Simulation summary

A (100) slab of theta-alumina (t_film = 11.6 Å) was studied in DFT-PBE, where its conduction band minimum below the vacuum level equals 2.68 eV. Measurements on Al2O3 (phase not stated) find an electron affinity of 1.92 eV. The (111) surface of Cs2SeBr6 (space group Fm-3m) (18.5 Å film) was studied in DFT (LDA), where its conduction band minimum below the vacuum level equals 4.53 eV. A (001) slab of Sb3N5 (space group #63) (t_film = 10.4 Å) was studied in DFT-PBE, where its conduction band minimum below the vacuum level equals 5.38 eV. Within DFT-PBEsol, a (11-20) slab of sodium yttrium fluoride (space group #166) (t_film = 3.9 Å) is found to have a conduction band minimum below the vacuum level of 1.70 eV.